DFT results

monoclinic HgCd2Mg2TeSe4 (C2) / r2SCAN / formation energy: -0.9 eV/atom